DFT results

Task: estimate the r2SCAN result for the (101) surface of Rh5AgIn4 (P4/mmm) (9.4 Å film).
Answer: ⟨d_NN⟩ 2.677 Å, slab thickness between the outermost nuclei 8.591 Å and minimum distance between any two atoms 2.589 Å

Task: estimate the r2SCAN result for a tetragonal Ge3 Ti4 V1(1 0 1) slab (I4/mcm) (film thickness 11.1 Å).
Answer: ⟨d_NN⟩ 2.562 Å, slab thickness between the outermost nuclei 9.971 Å and minimum distance between any two atoms 2.400 Å

Task: estimate the r2SCAN result for an orthorhombic Ba1 Pd2 Sr2(1 0 0) slab (Cmc2_1) (film thickness 6.7 Å).
Answer: ⟨d_NN⟩ 2.945 Å, slab thickness between the outermost nuclei 4.994 Å and minimum distance between any two atoms 2.732 Å

Task: estimate the PBEsol result for the (001) surface of FeCo6Ni5 (Immm) (5.2 Å film).
Answer: ⟨d_NN⟩ 2.407 Å, slab thickness between the outermost nuclei 3.372 Å and minimum distance between any two atoms 2.401 Å

Task: estimate the r2SCAN result for the (100) surface of LaCo2Ga5 (Immm) (7.9 Å film).
Answer: ⟨d_NN⟩ 2.430 Å, slab thickness between the outermost nuclei 6.374 Å and minimum distance between any two atoms 2.266 Å

Q: What does r2SCAN give for a tetragonal Ir1 Si1 Sr1(1 0 0) slab (P4/nmm) (film thickness 10.2 Å)?
A: The ⟨d_NN⟩ is 2.591 Å, the slab thickness between the outermost nuclei is 9.044 Å and the minimum distance between any two atoms is 2.298 Å.

Task: estimate the HSE06 result for a tetragonal Ba3 N2 O1 Zn1(1 1 0) slab (P4/mmm) (film thickness 8.6 Å).
Answer: ⟨d_NN⟩ 2.263 Å, slab thickness between the outermost nuclei 5.872 Å and minimum distance between any two atoms 1.827 Å

Q: What does r2SCAN give for the (10-10) surface of Nb2CuAl3 (P63/mmc) (13.3 Å film)?
A: The ⟨d_NN⟩ is 2.604 Å, the slab thickness between the outermost nuclei is 12.23 Å and the minimum distance between any two atoms is 2.428 Å.

Q: What does r2SCAN give for a trigonal Pt3 Sc2 Sn1(10-10) slab (P-3m1) (film thickness 8.0 Å)?
A: The ⟨d_NN⟩ is 2.684 Å, the slab thickness between the outermost nuclei is 6.511 Å and the minimum distance between any two atoms is 2.636 Å.

Task: estimate the r2SCAN result for a tetragonal Cu1 Rh3 Sc4(1 1 0) slab (P4/mmm) (film thickness 11.2 Å).
Answer: ⟨d_NN⟩ 2.707 Å, slab thickness between the outermost nuclei 9.168 Å and minimum distance between any two atoms 2.607 Å

Q: What does r2SCAN give for a monoclinic Pd4 Pt1 Ta2(0 0 1) slab (C2/m) (film thickness 12.6 Å)?
A: The ⟨d_NN⟩ is 2.693 Å, the slab thickness between the outermost nuclei is 11.68 Å and the minimum distance between any two atoms is 2.653 Å.

Task: estimate the r2SCAN result for the (010) surface of CeCoC2 (Cc) (5.2 Å film).
Answer: ⟨d_NN⟩ 1.772 Å, slab thickness between the outermost nuclei 3.877 Å and minimum distance between any two atoms 1.351 Å

Task: estimate the PBEsol result for a (100)-oriented slab of Cu1 Pd2 Zr1 (thickness ≈ 8 Å, indexed as {110} in the underlying tetragonal cell, Au substituted for the outermost Cu).
Answer: ⟨d_NN⟩ 2.716 Å, thickness d from the bottommost to the topmost atom 6.247 Å and distance from a substituted site to the nearest host atom in the film 2.837 Å

Task: estimate the r2SCAN result for the (110) surface of ZrCuGaSe3 (Cmcm) (10.8 Å film).
Answer: ⟨d_NN⟩ 2.488 Å, slab thickness between the outermost nuclei 10.06 Å and minimum distance between any two atoms 2.320 Å

Q: What does HSE06 give for the (010) surface of GaAlAsSb (Pmc21) (21.6 Å film)?
A: The ⟨d_NN⟩ is 2.516 Å, the slab thickness between the outermost nuclei is 19.82 Å and the minimum distance between any two atoms is 2.463 Å.

Q: What does HSE06 give for a wolframite-type magnesium molybdate(0 0 1) slab (film thickness 4.9 Å)?
A: The ⟨d_NN⟩ is 1.779 Å, the slab thickness between the outermost nuclei is 4.146 Å and the minimum distance between any two atoms is 1.741 Å.

Task: estimate the PBEsol result for a (10-10)-oriented slab of Co1 Ge1 Ni1 (thickness ≈ 11 Å, indices referred to the ordered cell, Ir substituted for the outermost Co).
Answer: ⟨d_NN⟩ 2.383 Å, thickness d from the bottommost to the topmost atom 9.989 Å and distance from a substituted site to the nearest host atom in the film 2.445 Å

Task: estimate the HSE06+D3 result for a 2D slab of rhombohedral C2 F6 Mg1 O6 S2 (R-3) (2-layer slab).
Answer: ⟨d_NN⟩ 1.423 Å, thickness d from the bottommost to the topmost atom 18.10 Å and mean interlayer distance 10.38 Å

Task: estimate the HSE06 result for a tetragonal Po3 Ra1(1 0 0) slab (P4/mbm) (film thickness 16.5 Å).
Answer: ⟨d_NN⟩ 3.304 Å, slab thickness between the outermost nuclei 16.12 Å and minimum distance between any two atoms 3.128 Å

Task: estimate the r2SCAN result for a tetragonal Ba4 Cu1 Zn1(1 0 1) slab (P4/mmm) (film thickness 11.5 Å).
Answer: ⟨d_NN⟩ 3.269 Å, slab thickness between the outermost nuclei 12.12 Å and minimum distance between any two atoms 3.106 Å

Task: estimate the rev-vdW-DF2 result for a 2D slab of rhombohedral neptunyl fluoride (R-3m) (2-layer slab).
Answer: ⟨d_NN⟩ 2.033 Å, thickness d from the bottommost to the topmost atom 8.777 Å and mean interlayer distance 5.222 Å

Task: estimate the HSE06 result for a tetragonal cadmium oxide(1 0 0) slab (I4/m) (film thickness 9.0 Å).
Answer: ⟨d_NN⟩ 2.221 Å, slab thickness between the outermost nuclei 4.707 Å and minimum distance between any two atoms 2.215 Å

Q: What does r2SCAN give for a monoclinic Au1 Cl2 K1(1 0 0) slab (C2/m) (film thickness 12.2 Å)?
A: The ⟨d_NN⟩ is 2.477 Å, the slab thickness between the outermost nuclei is 9.758 Å and the minimum distance between any two atoms is 2.270 Å.

Task: estimate the r2SCAN result for the (100) surface of Sc4CS3 (I4/mmm) (10.1 Å film).
Answer: ⟨d_NN⟩ 2.369 Å, slab thickness between the outermost nuclei 8.019 Å and minimum distance between any two atoms 2.167 Å

Q: What does HSE06 give for a trigonal Br6 Cd1 Sb1 Tl1(11-20) slab (P312) (film thickness 14.3 Å)?
A: The ⟨d_NN⟩ is 2.689 Å, the slab thickness between the outermost nuclei is 13.73 Å and the minimum distance between any two atoms is 2.544 Å.

Q: What does r2SCAN give for an orthorhombic alumina(1 0 0) slab (Cmc2_1) (film thickness 14.6 Å)?
A: The ⟨d_NN⟩ is 1.712 Å, the slab thickness between the outermost nuclei is 13.46 Å and the minimum distance between any two atoms is 1.679 Å.

Task: estimate the r2SCAN result for a cubic Cu1 Hf1 In1 Pd1(1 1 0) slab (F-43m) (film thickness 13.6 Å).
Answer: ⟨d_NN⟩ 2.747 Å, slab thickness between the outermost nuclei 11.65 Å and minimum distance between any two atoms 2.703 Å

Task: estimate the PBEsol result for a trigonal N4 Nb2 Ta1 V1(11-20) slab (P3m1) (film thickness 5.8 Å).
Answer: ⟨d_NN⟩ 2.043 Å, slab thickness between the outermost nuclei 4.246 Å and minimum distance between any two atoms 1.904 Å

Q: What does HSE06 give for a hexagonal S2 Te1 Zn3(10-10) slab (P6_3mc) (film thickness 10.3 Å)?
A: The ⟨d_NN⟩ is 2.335 Å, the slab thickness between the outermost nuclei is 9.492 Å and the minimum distance between any two atoms is 2.136 Å.

Task: estimate the HSE06+D3 result for a 2D slab of rhombohedral Bi2 Ca1 S4 (R-3m) (2-layer slab).
Answer: ⟨d_NN⟩ 2.760 Å, thickness d from the bottommost to the topmost atom 22.64 Å and mean interlayer distance 12.79 Å

Task: estimate the PBEsol result for a monoclinic Ag1 Au1 Te1(0 0 1) slab (C2/m) (film thickness 11.1 Å).
Answer: ⟨d_NN⟩ 2.671 Å, slab thickness between the outermost nuclei 9.572 Å and minimum distance between any two atoms 2.634 Å

Q: What does r2SCAN give for an orthorhombic Ag2 S3(1 0 0) slab (Fdd2) (film thickness 15.0 Å)?
A: The ⟨d_NN⟩ is 2.228 Å, the slab thickness between the outermost nuclei is 14.49 Å and the minimum distance between any two atoms is 2.039 Å.